Simulation summary

Q: What does DFT (r2SCAN) give for ordered Sn₀.₇₅Ge₀.₂₅O₂ (space group Immm)?
A: The temperature coefficient of the conduction band edge at 300 K (fixed lattice) is -0.13 meV/K, the zero-point shift ΔE_CBM excluding lattice expansion is -109 meV and the CBM renormalization at 300 K without thermal expansion is -128 meV.

Q: What does DFT (r2SCAN) give for ordered AgInTe₀.₅Se₁.₅ (space group C2)?
A: The valence band edge slope dE_v/dT at 300 K with fixed lattice parameters is -0.10 meV/K, the shift of the valence band top due to zero-point vibrations in a fixed cell is 12 meV and the VBM renormalization at 300 K without thermal expansion is -21 meV.

Task: estimate the DFT (r2SCAN) result for the lithium strontium niobium oxide LiSr₃NbO₆ (space group R3̄c).
Answer: temperature coefficient of the conduction band edge at 300 K (fixed lattice) -0.32 meV/K, zero-point shift ΔE_CBM excluding lattice expansion -263 meV and CBM renormalization at 300 K without thermal expansion -310 meV

Task: estimate the DFT (r2SCAN) result for the yttrium tantalum oxide YTaO₄ (space group P2₁/c).
Answer: temperature coefficient of the conduction band edge at 300 K (fixed lattice) -0.30 meV/K, zero-point shift ΔE_CBM excluding lattice expansion -280 meV and CBM renormalization at 300 K without thermal expansion -327 meV

Task: estimate the DFT (r2SCAN) result for Mg3HgS4 (space group Pmn21).
Answer: temperature coefficient of the conduction band edge at 300 K (fixed lattice) -0.33 meV/K, zero-point shift ΔE_CBM excluding lattice expansion -73 meV and CBM renormalization at 300 K without thermal expansion -140 meV

Task: estimate the DFT (r2SCAN) result for double perovskite La₂MgO₆Ti.
Answer: temperature coefficient of the conduction band edge at 300 K (fixed lattice) -0.32 meV/K, zero-point shift ΔE_CBM excluding lattice expansion -295 meV and CBM renormalization at 300 K without thermal expansion -337 meV

Task: estimate the DFT (r2SCAN) result for BaCaGa4O8 (space group Imm2).
Answer: temperature coefficient of the conduction band edge at 300 K (fixed lattice) -0.42 meV/K, zero-point shift ΔE_CBM excluding lattice expansion -170 meV and CBM renormalization at 300 K without thermal expansion -246 meV

Q: What does DFT (r2SCAN) give for ordered ScOBr₀.₅Cl₀.₅ (space group Pmm2)?
A: The valence band edge slope dE_v/dT at 300 K with fixed lattice parameters is 0.58 meV/K, the shift of the valence band top due to zero-point vibrations in a fixed cell is 204 meV and the VBM renormalization at 300 K without thermal expansion is 331 meV.

Q: What does DFT (r2SCAN) give for the strontium aluminum oxide SrAl₄O₇ (space group C2/c)?
A: The temperature coefficient of the conduction band edge at 300 K (fixed lattice) is -0.34 meV/K, the zero-point shift ΔE_CBM excluding lattice expansion is -210 meV and the CBM renormalization at 300 K without thermal expansion is -265 meV.

Task: estimate the DFT (r2SCAN) result for the aluminum bismuth antimonide Al₂BiSb (space group I4̄2d).
Answer: valence band edge slope dE_v/dT at 300 K with fixed lattice parameters 0.18 meV/K, shift of the valence band top due to zero-point vibrations in a fixed cell 21 meV and VBM renormalization at 300 K without thermal expansion 61 meV

Q: What does DFT (r2SCAN) give for the calcium magnesium sulfide CaMg₅S₆ (space group C2/m)?
A: The temperature coefficient of the conduction band edge at 300 K (fixed lattice) is -0.18 meV/K, the zero-point shift ΔE_CBM excluding lattice expansion is -78 meV and the CBM renormalization at 300 K without thermal expansion is -105 meV.

Q: What does DFT (r2SCAN) give for SrCaZnAs2 (space group Cmc21)?
A: The temperature coefficient of the conduction band edge at 300 K (fixed lattice) is -0.12 meV/K, the zero-point shift ΔE_CBM excluding lattice expansion is -28 meV and the CBM renormalization at 300 K without thermal expansion is -53 meV.

Q: What does DFT (r2SCAN) give for wolframite InO₄Ta?
A: The valence band edge slope dE_v/dT at 300 K with fixed lattice parameters is 0.45 meV/K, the shift of the valence band top due to zero-point vibrations in a fixed cell is 266 meV and the VBM renormalization at 300 K without thermal expansion is 342 meV.

Task: estimate the DFT (r2SCAN) result for the calcium zinc phosphide CaZnP (space group C2/m).
Answer: valence band edge slope dE_v/dT at 300 K with fixed lattice parameters 0.06 meV/K, shift of the valence band top due to zero-point vibrations in a fixed cell 31 meV and VBM renormalization at 300 K without thermal expansion 39 meV

Q: What does DFT (r2SCAN) give for AgInS2 (space group Pna21)?
A: The temperature coefficient of the conduction band edge at 300 K (fixed lattice) is -0.11 meV/K, the zero-point shift ΔE_CBM excluding lattice expansion is -32 meV and the CBM renormalization at 300 K without thermal expansion is -53 meV.

Task: estimate the DFT (r2SCAN) result for ordered Mg₀.₅Zn₀.₅Te (space group I4̄2d).
Answer: temperature coefficient of the conduction band edge at 300 K (fixed lattice) -0.28 meV/K, zero-point shift ΔE_CBM excluding lattice expansion -29 meV and CBM renormalization at 300 K without thermal expansion -98 meV